Computed values

compound; case; functional; remark; Zr 3d core-level shift (CLS) referenced to the ideal bulk crystal [eV]
baddeleyite (O2Zr); Ge_Zr–C_O complex, charge -2, on the O site with 4 Zr at 2.15 to 2.27 Å, atom: Zr with 6 O at 2.07 to 2.29 Å and 1 C at 2.26 Å, 2.3 Å from the defect; HSE06 ΔSCF on r2SCAN geometries; such values missed their lab check, which had only other elements; -1.39